DFT results

ordered Sn$_{0.25}$Si$_{0.25}$Ge$_{0.5}$ (11$\bar{2}$0) [#156], H-terminated 8.2 Å slab
functional: LDA
calculated min. direct gap: 1.645 eV

arsenic trioxide [#14], 2D slab, layer count 1
functional: PBE+D3(BJ)
calculated band gap: 3.91 eV
experiment: bulk As2O3 (phase not stated): band gap 4.0 eV (approximate value)

AlCo (11$\bar{2}$0) [#187], 6.8-Å-thick slab
functional: PBE
density of states within about 0.2 eV of the Fermi energy: 0.946 states/eV per atom
spin polarisation near the Fermi level: -29.95 %
maximum local spin moment: 1.162 μB

Pb$_{3}$Si$_{2}$C [#119], V$_\text{Si}^{0}$ center, supercell size: 30 atoms
functional: LDA
density of states within about 0.4 eV of the Fermi energy: 0.274 states/eV per atom

MnPtSb [F-43m], neutral Pt vacancy, 24-atom cell
functional: optB88-vdW
density of states within about 0.4 eV of the Fermi energy: 0.352 states/eV per atom
spin polarisation near the Fermi level: 49.14 %
cell spin magnetic moment: 32.13 μB
maximum local spin moment: 3.847 μB

BiSbSTe$_{2}$ [#12]
functional: MACE-MPA-0+D3(BJ) (machine-learned potential)
remark: without LO-TO splitting
highest-frequency Γ mode without LO–TO splitting: 231 cm-1

Hf3TiO8 [Immm], (010) surface, 10.0 Å film
functional: LDA+U
remark: doubtful: it includes the strain energy of another functional's geometry
E$_{surf}$: 1.39 J/m²

SrCu$_{2}$O$_{3}$ (100) [#65], 5.9-Å-thick slab
functional: WC
workfunction: 3.99 eV

Bi$_{3}$SbSeTe$_{5}$ [#8]
functional: PET-MAD-S 1.6 (machine-learned potential)
E$_{form}$: -0.27 eV per atom

Al3InGa2P3As3 [Cm], S substituting for P (site 1 of 2), 1 in 9
functional: r²SCAN
remark: doubtful: it includes the strain energy of another functional's geometry
substitution energy: 0.50 eV

TiSnS$_{2}$Se$_{2}$ [#6], 2D slab, layer count 1
functional: LDA
remark: doubtful
workfunction: 6.07 eV

Bi$_{2}$FeRuO$_{6}$ [#146]
functional: PBE
remark: doubtful: the cell and its end members may not have kept one structure
energy relative to the composition-weighted average of BiRuO$_{3}$ and BiFeO$_{3}$ in their R3c forms: -15.97 meV per atom

MoSeTe [#6]
functional: rev-vdW-DF2
E$_{form}$: -0.40 eV per atom

Sn3Se2S4 [P-1]
functional: r2SCAN+D3(BJ)-ATM
CBM effective mass: 0.36 m_0

rock-salt lead telluride (001) [#225], 12.9-Å-thick slab
functional: HSEsol
remark: doubtful: the k-points may have missed a band edge, or a crossing of bands
calculated band gap: 1.58 eV
experiment: bulk PbTe (cubic, Fm-3m): band gap 0.29 eV (300 K)

In$_{2}$Ga$_{2}$P$_{3}$As [#38]
functional: PET-OMat-S (machine-learned potential)
B$_{0}$: 61 GPa